Calculated properties

With r2SCAN+SOC, we obtain for D024 ZrPd3 in P63/mmc a density of electronic states g(E) within roughly 0.4 eV on either side of the Fermi level of 0.186 states/eV per atom.
With optB86b-vdW, we obtain for TaZr7C4N4 in Pm, monoclinic a density of electronic states g(E) within roughly 0.4 eV on either side of the Fermi level of 0.322 states/eV per atom.
Calculations on the neutral point defect V_Cu (next to 1 Au and 11 Cu) in Cu4Au in Immm, orthorhombic (calculated in a cell of 35 atoms) with BEEF-vdW yield a density of electronic states g(E) within roughly 0.4 eV on either side of the Fermi level of 0.291 states/eV per atom.
With DFT (PBEsol), we obtain for NbSeI in F-43m, cubic a density of electronic states g(E) within roughly 0.4 eV on either side of the Fermi level of 0.664 states/eV per atom.
Calculations on Al4ZnNi2Ti in I4/mmm, tetragonal with hybrid DFT (HSE06) yield a density of electronic states g(E) within roughly 0.4 eV on either side of the Fermi level of 0.316 states/eV per atom.
Calculations on InPdMg2 in P4/mmm, tetragonal with r2SCAN-L yield a density of electronic states g(E) within roughly 0.4 eV on either side of the Fermi level of 0.339 states/eV per atom.
With hybrid DFT (HSE06), we obtain for the neutral point defect Al_B in Al2ScB6 in P6/mmm, hexagonal (calculated in a cell of 54 atoms) a density of electronic states g(E) within roughly 0.4 eV on either side of the Fermi level of 0.137 states/eV per atom.
Calculations on the point defect In_Si (4-fold site) in SnSi3CGe3 in Amm2, orthorhombic (1/12 substitution) with hybrid DFT (HSE06) yield a density of electronic states g(E) within roughly 0.4 eV on either side of the Fermi level of 0.191 states/eV per atom.
Calculations on the point defect P_As in Pt5YAs in P4/mmm, tetragonal (1/4 substitution) with DFT (PBEsol) yield a density of electronic states g(E) within roughly 0.4 eV on either side of the Fermi level of 0.255 states/eV per atom.
Calculations on the point defect Ga_Pt in B20 AlPt in P2_13, cubic (1/16 substitution) with r2SCAN+SOC yield a density of electronic states g(E) within roughly 0.4 eV on either side of the Fermi level of 0.196 states/eV per atom.
Calculations on Ta4NbW3Ir2 in Amm2 with r2SCAN+rVV10+SOC yield a density of electronic states g(E) within roughly 0.4 eV on either side of the Fermi level of 0.625 states/eV per atom.
Calculations on the point defect Sb_Sn (site 2 of 2) in Sn2NbHfS8 in P3m1, trigonal (1/6 substitution) with TM yield a density of electronic states g(E) within roughly 0.4 eV on either side of the Fermi level of 0.261 states/eV per atom.